Crystal, Symmetry, Theory, Remark, Mixing energy relative to InGa3O6 and InAl3O6 in the R3 structure [meV/atom]
InAl2GaO6, "R3, no. 146", DFT (LDA), doubtful: it includes the strain energy of another functional's geometry, -3.009